| crystal | symmetry | system | method | shift of the outer Cu atoms toward the vacuum, relative to the slab midplane [angstrom] |
|---|---|---|---|---|
| (101)-oriented CuHg2GaSe4 surface | No. 121 | a half-occupied layer of Cu termination above Se | r²SCAN+rVV10 | -1.14 |